La6NSe3S2 in C2/m, (010) surface, 6.1 Å film | DFT (PBEsol) | near-Fermi-level density of states (DOS, window half-width ≈ 0.2 eV): 0.549 states/eV per atom
(001) NiAu surface in P4/nmm, 6.9 Å film | DFT (PBEsol) | near-Fermi-level density of states (DOS, window half-width ≈ 0.2 eV): 1.173 states/eV per atom | spin polarisation in the vicinity of the Fermi level: -67.12 % | largest atomic spin magnetic moment: 0.569 μB | μ_orb of the most magnetic element: 0.059 μB
Ca₂Mg₅Y in I4/mmm | HSE06 hybrid DFT | near-Fermi-level density of states (DOS, window half-width ≈ 0.2 eV): 0.595 states/eV per atom
(0001) Ir₃Rh₃Pt surface in R-3, 8.8 Å film | HSE06 hybrid DFT | near-Fermi-level density of states (DOS, window half-width ≈ 0.2 eV): 0.816 states/eV per atom
V₂CoNiSi₂ in R-3m | r2SCAN meta-GGA | near-Fermi-level density of states (DOS, window half-width ≈ 0.2 eV): 0.770 states/eV per atom | spin polarisation in the vicinity of the Fermi level: 10.87 % | largest atomic spin magnetic moment: 0.948 μB
(100) PdCu₃ surface in I4/mmm, 9.2 Å film | r2SCAN meta-GGA | near-Fermi-level density of states (DOS, window half-width ≈ 0.2 eV): 0.277 states/eV per atom
(010) IrPdSi₂ surface in Pmc2₁, 12.1 Å film | BEEF-vdW | near-Fermi-level density of states (DOS, window half-width ≈ 0.2 eV): 0.228 states/eV per atom
Pt₂SnBi in P-6m2 | DFT (PBEsol) | near-Fermi-level density of states (DOS, window half-width ≈ 0.2 eV): 0.395 states/eV per atom | ⟨v_F⟩: 8.643 10⁵ m/s
(10-10) ScHf₂Rh₄Zn surface in R-3m, 6.4 Å film | DFT (PBEsol) | near-Fermi-level density of states (DOS, window half-width ≈ 0.2 eV): 0.606 states/eV per atom
(110) Pd₈In surface in I4/mmm, 11.8 Å film | DFT-LDA | near-Fermi-level density of states (DOS, window half-width ≈ 0.2 eV): 1.301 states/eV per atom
(11-20) HfZrCSb surface in P-3m1, 6.8 Å film | r2SCAN meta-GGA | near-Fermi-level density of states (DOS, window half-width ≈ 0.2 eV): 0.438 states/eV per atom
Zr₂TiNbN₄ in P-6m2 | HSE06 hybrid DFT | near-Fermi-level density of states (DOS, window half-width ≈ 0.2 eV): 0.319 states/eV per atom